DFT results

ferroelectric sodium nitrite, (010) surface plane, 5.5 Å thick film by PBE => average nearest-neighbor distance ⟨dNN⟩ 1.536 Å, height difference between the highest and lowest nuclei in the film 4.819 Å, closest atom–atom distance 1.244 Å
Cu₂CoSnS₄ (CCoTS) (space group No. 121), neutral tin self-interstitial, 32-atom supercell, elemental reference states by LDA (remark: doubtful: it includes the strain energy of another functional's geometry) => ΔEf 1.33 eV
Co₂Ag₂SiGe₃ (space group No. 6) by PBEsol => enthalpy of formation -0.10 eV/atom
γ-HMnO₂, neutral vacancy on the oxygen sublattice (4-fold site), periodic cell with 32 atoms by r2SCAN => total spin magnetic moment of the cell 0.000 μB, highest spin magnetic moment among all atomic sites 3.753 μB
ω-tungsten diboride, neutral vacancy on the boron sublattice (site 2 of 3), periodic cell with 48 atoms by PBE => electronic density of states near the Fermi level (within about 0.4 eV) 0.276 states/eV per atom
GaAlSb2 (space group R3m), (11-20) surface, 4.4 Å film by PBE+D3(BJ) => calculated minimum vertical band gap 1.380 eV
Na₃Cl₂Br (space group No. 187), (112̄0) surface plane, 4.0 Å thick film by PBE+D3(BJ) => E_vac − E_CBM 2.20 eV
ScIn₂AlN₄ (space group No. 10) by PBEsol => enthalpy of formation -0.68 eV/atom
Li₄OI₂ (space group No. 139) by PBE+D3(BJ) => average volume per atom 17.2 Å^3/atom
SnCu, slab cut parallel to the (101̄0) plane, around 7 angstroms thick, outermost tin swapped out for gold by PBE (remark: doubtful) => electronic density of states near the Fermi level (within about 0.2 eV) 0.403 states/eV per atom
PbSn (space group Pmma), (100) surface, 4.7 Å film by PBEsol => work function Φ 4.13 eV
Ba₃SiO₅ (tribarium silicate) (space group No. 140) by PBEsol => calculated largest energy gap near the Fermi level 3.449 eV, calculated HOMO-LUMO gap 3.449 eV
L10 AuAg, (101) surface plane, 9.6 Å thick film by PBEsol => electronic density of states near the Fermi level (within about 0.2 eV) 0.305 states/eV per atom
3R-NbS2 (space group R3m) by SevenNet-0 (machine-learned potential) (remark: doubtful: it includes the strain energy of another functional's geometry) => enthalpy of formation -0.99 eV/atom [measured: NbS2 (phase not stated): formation enthalpy -1.23 eV/atom (298.15 K)]
TaSi₂ (tantalum disilicide), slab cut parallel to the (0001) plane, around 9 angstroms thick, outermost silicon swapped out for tin by PBEsol => average nearest-neighbor distance ⟨dNN⟩ 2.615 Å, thickness t measured between outermost atomic centres 8.910 Å, substituent–host NN distance in the slab 2.740 Å
Ga2O3, (100) film, about 12 Å thick, with Al for the outermost Ga by AM05 => ionization potential (IP) 6.80 eV
In4P2AsSb (space group R3m), neutral P vacancy (site 2 of 2), 32-atom cell by PBEsol (remark: doubtful: the moment doesn't fit the electron count, so bands are partly filled on this k-mesh) => total spin magnetic moment of the cell 0.556 μB, highest spin magnetic moment among all atomic sites 0.064 μB
MoWMn₂Co₄P₄ (space group No. 6) by PBE (remark: doubtful: it includes the strain energy of another functional's geometry) => enthalpy of formation -0.57 eV/atom
antiperovskite rubidium auride oxide (space group No. 221) by PW91 => enthalpy of formation -0.71 eV/atom
CaAl₂PbSi (space group No. 156), (112̄0) surface plane, 4.3 Å thick film by LDA => E_vac − E_CBM 3.72 eV
BaSrBi₃Sb₃ (space group No. 115) by MACE-MPA-0 (machine-learned potential) => enthalpy of formation -0.44 eV/atom
rock-salt calcium selenide, (001) surface plane, 8.8 Å thick film by PBE => ionization potential (IP) 4.78 eV
Fe₃Ge (space group No. 194), (0001) surface plane, 4.0 Å thick film by LDA => electronic density of states near the Fermi level (within about 0.2 eV) 1.119 states/eV per atom, spin polarisation of the electronic states near the Fermi level 22.01 %, highest spin magnetic moment among all atomic sites 1.782 μB
Ga₂Al₃PAs₄ (space group No. 119), (100) surface plane, 8.0 Å thick film by PBEsol => E_vac − E_CBM 4.27 eV